crystal, space group, case, method, remark, theoretical bandgap energy [eV], observed
Cd₂Hg₃S₃Se₂, Imm2, -, HSE, -, 0.73, -
InGa2AlP3Sb, Cm, -, HSE, -, 1.02, -
Si₄C₃Ge, I4̄2m, uniaxial strain ε = +0.8% along [001], mBJ, -, 0.83, -
GaAl₃P₃Sb, Cm, uniaxial strain ε = -2% along [010], HSE, -, 0.88, -
Co₂HfSi₂, I4/mmm, (110) in-plane biaxial strain of -2%, r²SCAN, -, 0.00, -
MoPtS2Te2, P3m1, -, HSE, -, 0.00, -
In2O3, Pbcn, +1.5% biaxial strain in the (010) plane, optB88-vdW, -, 0.89, unstrained In2O3 (Ia-3): band gap 2.8 eV (indirect)
BaCaMg, Imma, -, HSE, -, 0.00, -
Ba2WAlO6, Fm-3m, -, HSE, -, 0.00, -
NiAu₇, Fm3̄m, -, DFT-LDA, -, 0.00, -
LaAlSn, P6̄m2, -, AM05+SOC, -, 0.00, -
LaAgF₄, P4/mmm, -, SOGGA11-X, -, 6.79, -
LaIr₃Pt₂, P6/mmm, -, HSE, -, 0.00, -
Pb₃Sn₂S₂Se₃, R3m, "-1.5% (112̄0) biaxial strain, out-of-plane dimension fixed", HSE, doubtful: the gap is so narrow that the bands may be crossed or inverted, 0.14, -
SrBi2SnO6, R3, at 4 GPa, mBEEF, -, 3.25, -
uzonite (As₄S₅), -, under an applied pressure of 2 GPa, TASK, -, 2.23, -
ScAl₂GaN₄, Pmm2, -, rMS-RPBEl, -, 2.84, -
Ti4TaV3C4, R3m, -, rev-vdW-DF2, -, 0.00, -
La3LuO6, P3m1, "+3.6% uniaxial strain along [0001], other dimensions held", HSE, -, 5.32, -
Mg2GeSiN4, I-4, -, GAM, -, 3.45, -
HgIn₄As₄S, R3m, -, r²SCAN, doubtful: the gap is so narrow that the bands may be crossed or inverted, 0.02, -
half-Heusler ScAuSn, F-43m, -3% uniaxial strain along [001], TASK, -, 0.20, -
CsAgH3, I4/mmm, -, BEEF-vdW, -, 2.24, -
Y₂SSe₂, Immm, -, MS2, -, 1.46, -